Q: What does r²SCAN give for Pd5Au2O8 in P21/c?
A: The formation energy is -0.42 eV/atom.

Task: estimate the r²SCAN result for KZnCrO4F in P-1.
Answer: formation energy -2.11 eV/atom

Q: What does r²SCAN give for Li2Ga3AlAs2Te4 in Cm?
A: The electronic permittivity by r2SCAN is 7.57.

Q: What does HSE06 give for CaPb4Se5 in R-3m?
A: The calculated band gap is 1.05 eV.

Q: What does r²SCAN give for AlTaO4 in C2/m?
A: The highest vibration at Γ, without the longitudinal shift is 954 cm⁻¹, the scattering efficiency of the strongest Raman line between 120 and 400 cm⁻¹ is 30.5 10⁻⁹ per cm and steradian, the share of the strongest Raman line between 120 and 400 cm⁻¹ in the spectrum's area is 6 % and the scattering efficiency of all the Raman lines between 120 and 400 cm⁻¹, longitudinal ones aside is 106.6 10⁻⁹ per cm and steradian.

Q: What does r²SCAN give for CaScAlSi2 in Pnma?
A: The bulk modulus is 83 GPa.

Task: estimate the full matrix elements in PBEsol, on HSE06's bands result for 1T-PtS2 in P-3m1.
Answer: hole mobility from full matrix elements 280 cm²/(V s)

Task: estimate the anisotropic Eliashberg theory in PBEsol result for BaAg3AlSi in P-6m2.
Answer: superconducting temperature by anisotropic Eliashberg theory 4.1 K

Task: estimate the r²SCAN+rVV10 result for Sr3NbO5 in P4/mmm.
Answer: density 5.21 g/cm³, energy above competing phases 56 meV/atom, cohesive energy 6.04 eV/atom and states at Fermi level 0.14 per eV per atom

Q: What does r²SCAN+U give for K3MoO4 in P-1?
A: The shear modulus is 21 GPa and the Young's modulus is 54 GPa.

Task: estimate the the Boltzmann equation for a metal (on r²SCAN's electron-phonon coupling, with PBEsol's spin-orbit correction) result for WP in I41md.
Answer: mean free path of electrons at 300 K in r2SCAN, with any correction for spin-orbit coupling 4.6 nm, phonon-limited resistivity at 300 K in r2SCAN, with any correction for spin-orbit coupling 32.21 μΩ cm, resistivity at 300 K of a square wire 8 nm wide 34.6 μΩ cm, Drude lifetime of the electrons at 300 K in r2SCAN, with any correction for spin-orbit coupling 8.4 fs, ratio of the highest to the lowest resistivity by direction in r2SCAN, with any correction for spin-orbit coupling 3.64 and phonon-limited resistivity at 300 K along the best direction in r2SCAN, with any correction for spin-orbit coupling 24.42 μΩ cm

Q: What does r²SCAN give for Ba2Te in Pnma?
A: The formation energy is -1.31 eV/atom.

Q: What does r²SCAN+rVV10 give for Ba4Bi3TeO12 in R-3?
A: The density is 7.58 g/cm³, the energy above competing phases is 16 meV/atom, the cohesive energy is 4.80 eV/atom and the states at Fermi level is 0.12 per eV per atom.

Task: estimate the r²SCAN result for Ruddlesden-Popper Ba2ZrO4 in I4/mmm.
Answer: lattice thermal conductivity in its best direction at 300 K by the Boltzmann equation in r2SCAN 3.95 W/(m K)

Task: estimate the phonons alone in r²SCAN, at 300 K result for Ti3GaC2 in P63/mmc (spin-orbit: if heavy).
Answer: phonon-limited resistivity at 300 K 19.10 μΩ cm and mean free path of electrons at 300 K in r2SCAN, with any correction for spin-orbit coupling 10.3 nm

Q: What does r²SCAN+rVV10 give for a (112) slab of ZnCN2 in I-4m2?
A: The surface energy is 0.80 J/m2.

Task: estimate the HSE06 result for CuCo2P2N5 in Cmc21.
Answer: calculated least direct gap 3.34 eV

Q: What does HSE06 give for Zn4SeS3 in P6_3mc?
A: The calculated band gap is 3.14 eV.

Task: estimate the r²SCAN with the coupling to phonons result for BaSi2 in I41/amd (spin-orbit: if heavy).
Answer: Sommerfeld coefficient γ in r2SCAN, with any correction for spin-orbit coupling 3.31 mJ/(mol K²)

Q: What does r²SCAN+rVV10 give for calcite-type InBO3?
A: The net magnetic moment is 0.00 μB/atom.

Task: estimate the r²SCAN result for a (010) slab of Zn(OH)2·H2O in P1.
Answer: surface energy 0.32 J/m2

Task: estimate the strained cells' levels (r²SCAN, without spin-orbit coupling) result for Mg3BiSb5 in I212121.
Answer: electrons' deformation potential 2.3 eV

Task: estimate the r²SCAN, from the Fermi surface result for Al15Si4 in I-43d.
Answer: mean plasma frequency 6.00 eV

Q: What does Meep, on r²SCAN+rVV10 give for Ir2Te5 in P-1 (gap: HSE06, wavelength: 365, period: 100, width: 30, height: 150)?
A: The wire-grid extinction ratio at 365 nm is 43.9 dB and the wire-grid transmittance at 365 nm is 62 %.